Simulation summary

1. Zr3Cl4F2, sheet, +1.5% uniaxial strain in its plane, at right angles to a shortest lattice vector: PBEsol electron affinity 2.9 eV
2. hafnium zirconium titanium oxide HfZr2TiO8 [Pmm2, orthorhombic]: SevenNet-0+D3(BJ) (machine-learned potential) volume 11 Å³/atom
3. strontium ruthenium niobium oxide Sr2RuNbO6 [I4/m, tetragonal]: SevenNet-l3i5 (machine-learned potential) lowest optical phonon at the zone centre (negative if imaginary) -34.13 cm⁻¹
4. Co-Ni-Cu compound CoNi4Cu5 [P-6m2, hexagonal], -1.5% equibiaxial strain in (0001): rev-vdW-DF2 (remark: doubtful) density of states within about 0.2 eV of the Fermi level 1.121 states/eV per atom, energy relative to the unstrained cell 6.528 meV/atom, mean in-plane stress, positive in tension -6.492 GPa